DFT results

## beta-Si3N4 (space group P63/m), Ti on Si's site, charge -1, spin 1/2, about Cs symmetry, nucleus: N with 2 Si at 1.67 to 1.68 Å and 1 Ti at 1.93 Å, 1.93 Å from the atom with the most spin, mean of 2 alike
DD-PBE0 on HSE06 geometries results
¹⁴N isotropic hyperfine coupling constant: -4.06 MHz
nitrogen-14 anisotropic hyperfine parameter (A∥ − a)/2: -0.66 MHz
¹⁴N quadrupole coupling constant e²qQ/h: 1.30 MHz
Voronoi atomic spin population ρ: 0.015 electrons